| Compound | Space group | Functional | Volume [Å³/atom] |
|---|---|---|---|
| CdIn2Se4 | Aem2 | MACE-MPA-0 (machine-learned potential) | 30.6 |